reaction of H3PO4 with Si(OSiH3)(OH)F–OSiH3 (model compound for SiO2) that cleaves the Si–O linkage in aqueous solution, 3 additional explicit H₂O, etchant at 1 mol L⁻¹, associative reaction path
functional: PBE0-D3(BJ)/SMD//B3LYP-D4
remark: this method missed its lab check; a structure keeps a stray imaginary mode
ΔG of the first intermediate (adduct) vs. separated reactants at 25 °C: 30.4 kJ/mol

reaction of H3PO4 with Si(OSiH3)F2–OSiH3 (model compound for SiO2) that cleaves the Si–O linkage in aqueous solution, 3 additional explicit H₂O, etchant at 1 mol L⁻¹, associative reaction path
functional: r2SCAN-D4/SMD//B3LYP-D4
remark: this method missed its lab check
ΔG of the first intermediate (adduct) vs. separated reactants at 25 °C: 20.8 kJ/mol
TS2 free energy referenced to the free reactants (H-transfer step, T = 25 °C): 41.0 kJ/mol
relative Gibbs energy of intermediate 3 (adduct, 25 °C, separated reactants = 0): 49.6 kJ/mol